Simulation summary

We ran r2SCAN-D4//ωB97X-D3(BJ) on the gas-phase dipolar dissociation e⁻ + Ru(CO)(NH3) → Ru(CO)⁻ + NH3⁺ + e⁻ (remark: not checked against measurements) and found that its thermochemical onset at 0 K is 9.98 eV.
We ran r2SCAN on antimony-doped 4H-SiC (P6_3mc) containing 1.3×10²¹ cm⁻³ of substitutional Sb_C (2.78% of that sublattice) (periodic array of neutral dopants, site beside 4 Si (hexagonal), at the undoped r2SCAN lattice, site symmetry 3m, no spin-orbit coupling) (remark: the same calculation in HSE06 missed its lab check; another form is close in energy, and other methods may prefer it) and found that its calculated carrier-induced bandgap shift at matched electron density (undoped host, uniform neutralising background) is -0.012 eV, its optical effective mass of the undoped host with the same number of electrons added in a jellium background is 0.443 m_e and its bare plasma frequency ω_p of the dopant-free host with equally many electrons in jellium is 2.05 eV.
We ran ωB97M-V/SMD//B3LYP-D4 with no outer waters on the aqueous conversion of [VO2(C2O4)(H2O)]⁻ (distorted trigonal bipyramidal, singlet, ligand bound by 2 carboxyl O) to [VO2(C2O4)(H2O)2]⁻ (octahedral, singlet, ligand bound by 2 carboxyl O) (balanced by liquid water; ligand, in any protonation state: oxalate) (remark: not checked against measurements) and found that its ΔG⦵ at 25 °C is 19.5 kJ/mol.
We ran LDA on layered hexagonal (held flat) GaN with B on 6.25% of the cation sites (stress-free, one quasi-random Ga45B3N48 cell) (remark: not checked against measurements) and found that its relative energy with respect to the wurtzite phase is 459.1 meV per formula unit.